Calculated properties

Calculations on CaNi3PdGa6 [Amm2] with r²SCAN+rVV10 yield a density of states within about 0.4 eV of the Fermi energy of 0.369 states/eV per atom.

With vdW-DF-cx, we obtain for a neutral silver self-interstitial in Ag₁₄GaSn [Amm2, orthorhombic] (supercell of 32 atoms) a density of states within about 0.4 eV of the Fermi energy of 0.252 states/eV per atom.

Calculations on Cu₃Ga₄IrSr₂ [P4̄m2, tetragonal] with BEEF-vdW yield a density of states within about 0.4 eV of the Fermi energy of 0.495 states/eV per atom.

With rVV10, we obtain for indium on the magnesium site (9-fold site) in Ba₃CaMg₄ [P4/mmm, tetragonal] (1 out of 16) a density of states within about 0.4 eV of the Fermi energy of 0.938 states/eV per atom.

With OFR2, we obtain for CoCuIn₂ [P6/mmm, hexagonal] a density of states within about 0.4 eV of the Fermi energy of 0.543 states/eV per atom, a degree of spin polarisation around EF of -46.00 % and a maximum local spin moment of 1.434 Bohr magnetons.

Calculations on a neutral sulfur monovacancy (3-fold site) in In₅S₈ [I4̄m2, tetragonal] (supercell of 26 atoms) with DFT-PBEsol yield a density of states within about 0.4 eV of the Fermi energy of 0.098 states/eV per atom.

Calculations on a neutral iron monovacancy (next to 5 Ni and 7 Pt) in Fe₃Ni₄PdPt₄ [Pm, monoclinic] (supercell of 24 atoms) with WC yield a density of states within about 0.4 eV of the Fermi energy of 0.847 states/eV per atom, a degree of spin polarisation around EF of -39.06 %, a total spin moment per cell of 24.64 Bohr magnetons and a maximum local spin moment of 3.155 Bohr magnetons.

With DFT-PBEsol, we obtain for Pt substituting for Cu in Cu3Sn [P63/mmc] (5.56% Pt) a density of states within about 0.4 eV of the Fermi energy of 0.284 states/eV per atom.

With DFT (LDA), we obtain for a neutral magnesium monovacancy in GaMgPdRh [F4̄3m, cubic] (supercell of 32 atoms) a density of states within about 0.4 eV of the Fermi energy of 0.299 states/eV per atom.

With rSCAN, we obtain for scandium on the niobium site (next to 4 Nb and 4 Ti) in Nb₃Ti [P4/mmm, tetragonal] (16.7% Sc-doped) a density of states within about 0.4 eV of the Fermi energy of 1.441 states/eV per atom.

With DFT-PBEsol, we obtain for a neutral niobium-on-platinum antisite defect in Nb₆PtW [I4/mmm, tetragonal] (supercell of 32 atoms) a density of states within about 0.4 eV of the Fermi energy of 0.812 states/eV per atom.

With DFT-r2SCAN, we obtain for gallium on the tin site in AgSn₂ [I4/mmm, tetragonal] (1 out of 18) a density of states within about 0.4 eV of the Fermi energy of 0.369 states/eV per atom.